Calculations on ZrPd3 [P63/mmc] with r2SCAN meta-GGA yield a states at the Fermi level of 0.37 per eV per atom.
With r2SCAN+rVV10, we obtain for NiVTe2 [Cmce] a states at the Fermi level of 0.27 per eV per atom.
With r2SCAN meta-GGA, we obtain for Pr2Co15Ga2 [R-3m] a states at the Fermi level of 0.66 per eV per atom.
With r2SCAN meta-GGA, we obtain for Sc4BBi2 [I4/mmm] a states at the Fermi level of 0.69 per eV per atom.